HISS predicts that an O vacancy with added N near the Al₂O₃/Si(001) interface (0.2 Å into the amorphous Al₂O₃ from interface 1, the upper (001) face of silicon against Al₂O₃) (remark: one site in one model; not checked against measurements) has an energy of passivation with N₂ molecules as the source or sink of atoms (EF midway between the Si VBM and CBM, negative if exothermic) of -1.57 eV and a defect passivation energy with NH₃ as the reactant and 3/2 H₂ as the byproduct (Fermi energy at the center of the silicon bandgap, negative if exothermic) of -0.35 eV.
HSE06+D3(BJ) predicts that a V_O–N complex near the a-SiO₂/1L-MoS₂ interface (at a depth of 1.8 Å in amorphous SiO₂ from interface 1) (remark: one site in one model; not checked against measurements) has a passivation energy with atoms taken from or released to N₂ molecules, EF at mid-gap of 1L MoS₂ (negative exothermic) of -0.59 eV and a passivation reaction energy (negative if exothermic) from NH3, releasing 3/2 H2 (Fermi level at mid-gap of monolayer MoS2) of 0.53 eV.